Formula & Symmetry & Method & Calculated VBM–CBM gap [eV] \\
\hline
HfC₂N₄ & #60 & hybrid DFT (HSE06) & 3.86 \\